Computed values

LuAlSn (P-6m2) / DFT (LDA) / calculated band gap: 0.00 eV
MoRh (P4/mmm) / v2-sregTM / calculated band gap: 0.00 eV; vs measured: MoRh (phase not stated): band gap 0 eV (a metal, no gap)
AgPd3Ti2 (P4mm) / BEEF-vdW / ΔHf: -0.45 eV per atom
GaFe2C (C2/m) / DFT (LDA) (remark: not the ground state) / magnetization M: 0.43 μB/atom
Cs2FCl (R-3m) / DFT-PBEsol (remark: doubtful) / direction-averaged hole mass mh (harmonic mean): 2.418 m₀
Al5GaN6 (P3m1), -3% uniaxial strain along [0001] / PET-OMat-S (machine-learned potential) / average lattice thermal conductivity at room temperature: 121.8 W/(m K) / 300 K lattice thermal conductivity (LTC) transverse to the c axis: 150.3 W/(m K) / κL along the c axis at room temperature: 64.80 W/(m K) / average κL at room temperature (isotopically pure): 125.9 W/(m K)
Ga2InPd2Sc (P-3m1) / PET-OMat-S (machine-learned potential) / K0: 89 GPa
Cd7S2Se2Te3 (R3m) / PET-OMat-S (machine-learned potential) / minimum optical phonon frequency ω_min at the Γ point (imaginary modes negative): 16.26 cm^-1 / average lattice thermal conductivity at room temperature: 3.042 W/(m K) / 300 K lattice thermal conductivity (LTC) transverse to the c axis: 2.981 W/(m K) / κL along the c axis at room temperature: 3.164 W/(m K) / average κL at room temperature (isotopically pure): 3.081 W/(m K)
zinc-blende MgSe (F-43m), -1.5% biaxial strain in the (001) plane / r2SCAN+D3(BJ) / volume: 25.6 Å^3/atom
Cu2CdSiSeTe3 (Cm) / hybrid DFT (HSE06) / calculated band gap: 1.27 eV
Sr3LaFe4C4 (I4mm) / MACE-MPA-0 (machine-learned potential) / volume: 18.3 Å^3/atom
YLaO3 (P-6m2) / DFT (r2SCAN) / minimum optical phonon frequency ω_min at the Γ point (imaginary modes negative): 94.63 cm^-1 / average lattice thermal conductivity at room temperature: 12.13 W/(m K) / 300 K lattice thermal conductivity (LTC) transverse to the c axis: 9.895 W/(m K) / κL along the c axis at room temperature: 16.60 W/(m K) / average κL at room temperature (isotopically pure): 12.14 W/(m K)
Ni7Mn (Fm-3m) / HSE03 / magnetization M: 1.17 μB/atom
Zn2RuZr3 (P4/mmm) / DFT (r2SCAN) / unit-cell parameter a: 3.298 angstrom / unit-cell parameter c: 9.926 angstrom / D_calc: 7.777 g/cc / mean nearest-neighbour distance: 2.849 angstrom
Li8Po3Te (Pm-3m) / DFT (r2SCAN) / orientationally averaged electronic relative permittivity εr,∞: 5.088 / directionally averaged long-wavelength refractive index: 2.256 / birefringence (ne − no): 0.000
cadmoselite (CdSe), -1.5% biaxial strain in the (11-20) plane, other dimensions held / DFT-PBEsol / ΔE vs. the undeformed cell: 5.025 meV/atom / average of the two in-plane principal stresses (tension taken as positive): -1.821 GPa
Li2O (Fm-3m), +0.8% uniaxial strain along [110] / DFT (r2SCAN) / ΔE vs. the undeformed cell: -0.605 meV/atom / uniaxial stress σ (positive in tension): 1.502 GPa
MoCrLa2O8 (C2), +1% uniaxial strain along [001] / SevenNet-0 (machine-learned potential) / minimum optical phonon frequency ω_min at the Γ point (imaginary modes negative): 33.84 cm^-1
beta′-MoO3 / hybrid DFT (HSE06) / calculated band gap: 2.49 eV; vs measured: MoO3 (Pnma): band gap 2.9 eV
PtNiF6 (R-3) / HSEsol / largest atomic spin magnetic moment: 1.787 μ_B
InFe2Sc (Fm-3m) / DFT (r2SCAN) / density of states within about 0.2 eV of the Fermi energy: 1.110 states/eV per atom / average electron speed at the Fermi level: 2.336 10⁵ m/s / spin polarization near EF: -61.24 % / largest atomic spin magnetic moment: 2.881 μ_B
Co4N (Pm-3m), +2.4% biaxial strain in the (001) plane / SevenNet-l3i5 (machine-learned potential) / volume: 10.5 Å^3/atom
ordered SnS0.75Te0.25 (C2/m) / DFT (LDA) / volume: 25.1 Å^3/atom
GeS2 (P4_2/nmc) / DD-PBE0 / calculated band gap: 2.39 eV; vs measured: GeS2 (amorphous): optical gap 3.2 eV (298 K, approximate)